Simulation summary

Q: What does GW (G0W0 from r²SCAN) give for KNaMg2Bi2 intermetallic (space group P4mm)?
A: The computed band gap is 1.01 eV.

Q: What does HISS give for Ca2Al7Ga (space group C222)?
A: The computed band gap is 0.00 eV.

Task: estimate the DFT-HSE06 result for dysprosium oxysulfide (space group P-3m1) (remark: doubtful).
Answer: computed band gap 3.62 eV

Task: estimate the DFT-r2SCAN result for the (100) surface of Li2SrGeS4 (space group I-42m) (13.0 Å film).
Answer: computed band gap 2.68 eV
Experiment gives bulk Li2SrGeS4 (tetragonal, I-42m) a band gap of 3.75 eV.

Q: What does HSEsol give for TaCo3 intermetallic (space group P6_3/mmc)?
A: The computed band gap is 0.00 eV.

Task: estimate the DFT-r2SCAN result for the (110) surface of Pd3CuGa2 (space group P4/mmm) (8.9 Å film).
Answer: computed band gap 0.00 eV

Q: What does WC give for a (001) slab of manganese copper sulfide Mn4CuS8 (space group F-43m) (film 4.6 angstroms in thickness) (remark: not the ground state)?
A: The computed band gap is 0.00 eV.

Q: What does DFT-r2SCAN give for Ga6PAs5 (space group C2)?
A: The computed band gap is 1.18 eV.